Calculated properties

| compound | symmetry | system | theory | remark | result |
|---|---|---|---|---|---|
| ordered Hf0.5Zr0.5C | #129 | v_{C}⁰ (next to 5 Hf and 1 Zr), 32 atoms per supercell, pure elements as reference | PET-OMat-S (machine-learned potential) | - | E_f 1.4 eV |
| Zr2Au | #139 | Ga_{Au}, 1 of 9 replaced | GGA-PBE | - | substitution energy E_sub 0.5 eV |
| (100) Rb5Sr2Bi3 surface | #139 | film 8.8 angstroms in thickness | GGA-PBEsol | - | vacuum work function 2.3 eV |
| rutile GeO2 | #136 | N_{O}, 1 of 16 replaced | GGA-PBE | - | substitution energy E_sub 4.3 eV |
| Zr5CN4 | #12 | v_{Zr}⁰ (next to 6 N), 30 atoms per supercell | r²SCAN | - | mean radial shift ⟨Δr⟩ of the defect's first neighbours (negative if inward) 0.134 Å; largest displacement of a host atom 0.156 Å |
| HfGe3O8 | Cmmm | N substituting for O (site 1 of 3), 12.5% N | TASK | - | total spin moment per cell 1 μ_B; maximum atom-resolved spin moment 0.390 μ_B |
| (11-20) rhombohedral CsGeBr3 surface | #160 | film 16.0 angstroms in thickness | revPBE | - | E_vac − E_VBM 5.5 eV |
| Nb2PdS6 | - | two-dimensional structure | GGA-PBEsol | - | formation energy from the elements -0.9 eV atom⁻¹ |
| (11-20) Ga2AlP3 surface | #156 | film 7.7 angstroms in thickness | GGA-PBE | - | E_vac − E_VBM 5.5 eV |
| HfPtS4 | C2/m | sheet, 1 layer | PBE+D3(BJ) | - | E_vac − E_CBM 5.2 eV |
| RuCo2 | P-3m1 | (0001) surface, 18.7 Å film | vdW-DF-C09 | - | net magnetic moment μ 1.0 μB/atom |
| Ni2GaAs | #31 | - | PET-OMat-S (machine-learned potential) | - | V/N 14 A^3/atom |
| Na4H3F | #221 | - | GGA-PBEsol | - | static relative permittivity 8 |
| Mn2AsPS6 | - | two-dimensional structure | BLYP | - | maximum atom-resolved spin moment 1.931 μ_B |
| BiSbTe3 | - | v_{Te}⁰ (next to 2 Bi and 1 Sb) in a sheet, 20 atoms per supercell | HSE06@PBE | doubtful | E_vac − E_CBM 4.2 eV |
| Si4Ge3C | P-43m | - | GGA-PBE | - | incompressibility 92 GPa |
| MgTiAgTl | - | (110) film, about 10 Å thick, with Ga for the outermost Tl | GGA-PBE | doubtful | electronic density of states at the Fermi level N(EF) 0.780 states/eV per atom |
| Cd2SSe | P3m1 | In substituting for Cd (next to 3 S and 1 Se), 1 in 18 | GGA-PBEsol | - | calculated largest energy gap near the Fermi level 0.510 eV; calculated energy gap between occupied and unoccupied states 0.000 eV |
| Sn2Si2GeC3 | #8 | - | PET-MAD-S 1.6 (machine-learned potential) | - | formation energy from the elements 0.6 eV atom⁻¹ |
| TaMoN2 | #164 | - | PET-OMat-S (machine-learned potential) | without LO-TO splitting | top zone-centre optical mode 550 cm⁻¹ |
| Sn7ZnO8 | Pmm2 | N substituting for O (site 6 of 6), 12.5% N | r2SCAN+D3(BJ) | - | cell length a 3.796 Å; cell length b 7.586 Å; unit cell dimension c 9.266 Å; ⟨d⟩ from the doped site to its 4 NNs 2.191 Å; ΔV_atom/V_atom -2.814 % |
| (11-20) Ga3AlP3As surface | #160 | film 9.7 angstroms in thickness | vdW-DF-C09 | - | E_vac − E_CBM 4.4 eV |
| ordered Zr0.5Ti0.5Si2 | #22 | - | MACE-MPA-0 (machine-learned potential) | - | V/N 15 A^3/atom |
| (11-20) NiCu3 surface | #166 | film 7.4 angstroms in thickness | EAM (force field) | - | γ_surf 2.4 J m-2 |